{"formula": "monoclinic As3 O16 Sb1 Ta4", "sg": "P2, No. 3", "xc": "GGA-PBE", "remark": "doubtful", "mean electron effective mass [electron masses]": 0.90}
{"formula": "2H delafossite silver indium oxide", "xc": "GGA-PBEsol", "remark": "doubtful: the gap is so narrow that the bands may be inverted", "mean electron effective mass [electron masses]": 0.30}
{"formula": "cubic Cs1 F6 K1 Pd1", "sg": "F-43m, No. 216", "xc": "GGA-PBEsol", "mean electron effective mass [electron masses]": 2.64}
{"formula": "tetragonal ordered Hf₀.₅Zr₀.₅Si₀.₅Ge₀.₅O₄", "sg": "I-4, No. 82", "xc": "r²SCAN", "mean electron effective mass [electron masses]": 2.35}
{"formula": "cubic Ba1 O6 Sn1 Sr1 Ti1", "sg": "F-43m, No. 216", "xc": "LDA (VWN)", "remark": "doubtful", "mean electron effective mass [electron masses]": 2.79}
{"formula": "trigonal O4 Pt4 S3 Se1", "sg": "P3m1, No. 156", "xc": "vdW-DF-cx", "remark": "doubtful: the gap is so narrow that the bands may be inverted", "mean electron effective mass [electron masses]": 0.53}
{"formula": "tetragonal Ba1 O6 Pb1 Zr2", "sg": "P4/mmm, No. 123", "xc": "r²SCAN", "mean electron effective mass [electron masses]": 0.73}
{"formula": "CdI2-type magnesium diiodide", "case": "two-dimensional structure, thickness of 3 layers", "xc": "LDA (VWN)", "mean electron effective mass [electron masses]": 0.39}
{"formula": "Sc2InY3Al6N12", "sg": "P31m", "xc": "AM05", "mean electron effective mass [electron masses]": 0.28}
{"formula": "monoclinic In1 O7 Sc1 Si2", "sg": "C2, No. 5", "xc": "GGA-PBE", "mean electron effective mass [electron masses]": 0.54}
{"formula": "beta-PbO", "sg": "Pbcm", "case": "sheet, 1 layer", "xc": "revPBE+D3(BJ)", "mean electron effective mass [electron masses]": 0.36}
{"formula": "Ga3 S2 Sb3 Se6 Te1", "case": "two-dimensional structure", "xc": "GLLB-SC", "mean electron effective mass [electron masses]": 0.35}
{"formula": "3R-molybdenum(IV) sulfide", "sg": "R3m, No. 160", "xc": "r2SCAN+D3(BJ)", "remark": "doubtful", "mean electron effective mass [electron masses]": 0.66, "measured": "MoS2 (P63/mmc): electron mass 0.85 m_e (approximate, electron-doped surface layer, density of order 1e13 cm-2, ARPES)"}
{"formula": "orthorhombic ordered InSe₀.₇₅S₀.₂₅", "sg": "Pmn2₁, No. 31", "xc": "RPBE+D3", "mean electron effective mass [electron masses]": 0.10}
{"formula": "monoclinic Ag1 K2 Na5 Se4", "sg": "Cm, No. 8", "xc": "GGA-PBE", "mean electron effective mass [electron masses]": 0.19}
{"formula": "monoclinic ordered HgAl₀.₅In₁.₅Se₄", "sg": "C2, No. 5", "xc": "GGA-PBEsol", "mean electron effective mass [electron masses]": 0.09}
{"formula": "triclinic ordered YIn₀.₅Ga₀.₅AlN₃", "sg": "P1, No. 1", "xc": "r²SCAN", "mean electron effective mass [electron masses]": 0.40}
{"formula": "Ga8Se5TeS2", "case": "sheet", "xc": "MS2", "mean electron effective mass [electron masses]": 0.26}
{"formula": "rhombohedral Sb1 Sc1 Se2 Te1", "sg": "R3m, No. 160", "xc": "r²SCAN", "remark": "doubtful", "mean electron effective mass [electron masses]": 0.54}
{"formula": "orthorhombic Cu3 Nb1 S2 Se2", "sg": "Cmm2, No. 35", "xc": "GGA-PBE", "remark": "doubtful", "mean electron effective mass [electron masses]": 1.16}
{"formula": "cubic Ba1 Li1 O6 Re1 Sr1", "sg": "F-43m, No. 216", "xc": "r²SCAN", "mean electron effective mass [electron masses]": 1.05}
{"formula": "monoclinic ordered Y₂Sc₀.₅In₀.₅N₃", "sg": "Cm, No. 8", "xc": "GGA-PBE", "mean electron effective mass [electron masses]": 0.30}
{"formula": "Tl3SbS4", "sg": "I-43m", "xc": "GGA-PBE", "remark": "doubtful", "mean electron effective mass [electron masses]": 0.45}
{"formula": "monoclinic Ag1 Na3 S1 Sb4 Se7", "sg": "Cm, No. 8", "xc": "PW91", "mean electron effective mass [electron masses]": 0.17}
{"formula": "Au6CdZrSe4S2", "sg": "P1", "xc": "GGA-PBEsol", "mean electron effective mass [electron masses]": 0.23}
{"formula": "Pt2 Se4 Te2 Ti1", "case": "two-dimensional structure", "xc": "GGA-PBE", "mean electron effective mass [electron masses]": 0.66}
{"formula": "orthorhombic Cd1 Hg1 Te3 Zn1", "sg": "Imm2, No. 44", "xc": "GGA-PBE", "remark": "doubtful: the gap is so narrow that the bands may be inverted", "mean electron effective mass [electron masses]": 0.02}
{"formula": "triclinic Be4 La2 O10 Sc1 Y1", "sg": "P1, No. 1", "xc": "GGA-PBE", "remark": "doubtful", "mean electron effective mass [electron masses]": 2.96}
{"formula": "rhombohedral ordered Na₀.₅Li₀.₅NbO₃", "sg": "R3, No. 146", "xc": "GGA-PBEsol", "remark": "doubtful", "mean electron effective mass [electron masses]": 1.17}
{"formula": "SrBiSbO6", "sg": "P312", "xc": "r²SCAN", "mean electron effective mass [electron masses]": 0.47}
{"formula": "cubic O6 Sn1 Sr2 Ti1", "sg": "Fm-3m, No. 225", "xc": "GGA-PBEsol", "remark": "doubtful", "mean electron effective mass [electron masses]": 2.93}
{"formula": "rhombohedral ordered Na₀.₅Li₀.₅Ta₀.₅Nb₀.₅O₃", "sg": "R3, No. 146", "xc": "revPBE", "mean electron effective mass [electron masses]": 1.28}